Calculated properties

Calculations on tetragonal intermetallic TaOs₄Al₃ [P4/mmm, #123] with r2SCAN yield a net magnetization of 0.00 μ_B/atom. With r2SCAN, we obtain for pure-silica chabazite (SiO₂) a net magnetization of 0.00 μ_B/atom.